Computed values

formula, system, functional, remark, result
Σ5 (310)[001] symmetric tilt grain boundary of Cu3Au-type Al3Sc with substitutional Co on Sc sites, solute coverage 0.95 atoms/nm², r2SCAN, -, "d_min(Co-Al) 2.30 Å; d_min(Co-Sc) 2.59 Å; grain boundary expansion relative to the clean boundary, measured along the boundary normal -0.04 Å"
Ge dangling bond (O_3≡Ge•) near the nitrided GeO2/Ge(001) interface, "5.1 Å into the amorphous GeO2 from interface 1, total charge 0, reaction: Ge• + HF → Ge-F + H", r²SCAN + harmonic transition-state theory, "one path at one site in one model; the released atom ends up bonded, not free; only H's modes are counted; no tunnelling; not checked against measurements", "forward-rate isotope ratio, H over D, at T = 125 °C 4.9; forward-rate isotope ratio, H over D, at T = 400 °C 2.6; kinetic isotope effect on the reverse rate constant, k_H/k_D, at 125 °C 2.2; kinetic isotope effect on the reverse rate constant, k_H/k_D, at 400 °C 1.7"
bare β-Si3N4(10-10), "surface N atom (bonded to 4 Si; 1.9 Å below the adsorbate-free surface's top heavy atom; one of 3 alike) beside intact adsorbed EtOH, coverage 0.76 per nm²", r²SCAN ΔSCF on r²SCAN+rVV10 geometries, "its lab check passed, but had no case like this; a bond of the surface opens", BE(N 1s) relative to E_vac of the surface prior to adsorption (single-line experimental calibration) 404.13 eV; N 1s binding energy shift relative to the substrate peak 0.61 eV; initial-state component of the N 1s binding energy shift with respect to the substrate line 1.05 eV; final-state (screening) contribution to the N 1s binding energy shift from the substrate line -0.44 eV
gaseous Te(NHMe)(NEtMe)⁺, "doublet, cation of: (ethylmethylamido)(methylamido)tellurium", ωB97X-D3(BJ), the ion is at best metastable, shortest centre–ligand Te–N bond distance 1.941 Å; center-to-ligand d_max(Te–N) 1.982 Å; N–Te–N angle 97 deg